Simulation summary

1. Ti6ZnSb (titanium zinc antimonide) (space group No. 200): PBEsol net magnetic moment μ 0.00 Bohr magnetons per atom
2. phosphorus trioxide (space group No. 11): r2SCAN+rVV10 net magnetic moment μ 0.00 Bohr magnetons per atom
3. CdHfCl6 (cadmium hafnium chloride) (space group No. 163): r2SCAN+rVV10 net magnetic moment μ 0.00 Bohr magnetons per atom
4. Nd2(C4H4O4)2(C2O4)·2H2O (space group No. 2): r2SCAN+rVV10 (remark: 4f moments left out) net magnetic moment μ 0.00 Bohr magnetons per atom
5. CaSc2Cu9 intermetallic (space group No. 166): r2SCAN net magnetic moment μ 0.00 Bohr magnetons per atom
6. Y2Pt3Al5 (space group Ibam): r2SCAN net magnetic moment μ 0.00 Bohr magnetons per atom
7. YIn3S6 (yttrium indium sulfide) (space group No. 11): r2SCAN net magnetic moment μ 0.00 Bohr magnetons per atom
8. PrGd7Mo12O48 (praseodymium gadolinium molybdenum oxide) (space group No. 8): r2SCAN (remark: 4f moments left out; the magnetic order is undecided) net magnetic moment μ 0.10 Bohr magnetons per atom
9. Zn2ScSbO6 (space group No. 146): r2SCAN+rVV10 net magnetic moment μ 0.00 Bohr magnetons per atom
10. Mn6GeSi (space group No. 123): r2SCAN net magnetic moment μ 0.28 Bohr magnetons per atom
11. Hf3TiO8 (hafnium titanium oxide) (space group No. 121): r2SCAN net magnetic moment μ 0.00 Bohr magnetons per atom
12. BaCu3Se3 (barium copper selenide) (space group No. 223): r2SCAN+rVV10 net magnetic moment μ 0.00 Bohr magnetons per atom
13. K2HfO3 (potassium hafnium oxide) (space group No. 193): r2SCAN+rVV10 net magnetic moment μ 0.00 Bohr magnetons per atom
14. Ti2RhAl (space group I4/mmm): r2SCAN net magnetic moment μ 0.00 Bohr magnetons per atom
15. MgBeSi2P4 (space group No. 82): r2SCAN net magnetic moment μ 0.00 Bohr magnetons per atom
16. ZnSnSb2 (space group I-42d): HSEsol net magnetic moment μ 0.00 Bohr magnetons per atom
17. YSc4O (yttrium scandium oxide) (space group No. 63): r2SCAN net magnetic moment μ 0.00 Bohr magnetons per atom
18. Lu(SeO3)F (space group No. 11): r2SCAN net magnetic moment μ 0.00 Bohr magnetons per atom
19. Ti3Ge (titanium germanide) (space group No. 86): r2SCAN net magnetic moment μ 0.00 Bohr magnetons per atom
20. calcite-type scandium borate: r2SCAN net magnetic moment μ 0.00 Bohr magnetons per atom
21. NbRhSn half-Heusler: r2SCAN+rVV10 net magnetic moment μ 0.00 Bohr magnetons per atom
22. BaSrZnTeO6 (space group No. 216): r2SCAN net magnetic moment μ 0.00 Bohr magnetons per atom
23. Tb6FeBi2 (space group P-62m): r2SCAN (remark: 4f moments left out; the magnetic order is undecided) net magnetic moment μ 0.00 Bohr magnetons per atom
24. LaRh2Al2 intermetallic (space group No. 129): r2SCAN net magnetic moment μ 0.00 Bohr magnetons per atom
25. MgZr(PO4)2·4H2O (space group No. 2): r2SCAN+rVV10 net magnetic moment μ 0.00 Bohr magnetons per atom
26. kyawthuite (bismuth antimonate): r2SCAN+rVV10 net magnetic moment μ 0.00 Bohr magnetons per atom
27. Hf2Rh3In2 (space group Pn-3m): r2SCAN net magnetic moment μ 0.00 Bohr magnetons per atom
28. LiSb2(PO4)3 (space group No. 14): r2SCAN+rVV10 net magnetic moment μ 0.00 Bohr magnetons per atom
29. NaInSe2 (sodium indium selenide) (space group No. 166): HSE06 net magnetic moment μ 0.00 Bohr magnetons per atom
30. Cr3MnAl2 intermetallic (space group No. 99): r2SCAN net magnetic moment μ 0.11 Bohr magnetons per atom
31. BST50 (space group No. 123): r2SCAN+rVV10 net magnetic moment μ 0.00 Bohr magnetons per atom
32. K3Tl(SeO3)2 (space group No. 147): HSE06 net magnetic moment μ 0.00 Bohr magnetons per atom